DFT results

monoclinic hafnium dioxide, complex of interstitial H and interstitial N, net spin 0 μB at charge 0 and 1 μB at charge -1
functional: HISS
remark: a lower electronic state was found; one charge is never the lowest (negative U); from an extrapolated curve; such values missed their lab check
Franck–Condon relaxation energy in charge state -1 after a vertical transition from charge state 0: 3.96 eV
S (q = -1, from the q = 0 geometry): 100

β-trisilicon tetranitride, S-for-N substitution, on the N site with 3 Si neighbours at a mean 1.74 Å, net spin 1 μB at charge -2 and 0 μB at charge -3, in a metastable form at charge -2
functional: HISS
remark: it has rearranged away from the named sites; one charge is never the lowest (negative U); such values missed their lab check
Franck–Condon relaxation energy in charge state -2 after a vertical transition from charge state -3: 1.29 eV
S (q = -2, from the q = -3 geometry): 37
effective phonon energy ħΩ in charge state -2, along the -2/-3 configuration coordinate: 30 meV
Franck–Condon relaxation energy in charge state -3 after a vertical transition from charge state -2: 1.55 eV
S (q = -3, from the q = -2 geometry): 47
effective phonon energy ħΩ in charge state -3, along the -2/-3 configuration coordinate: 30 meV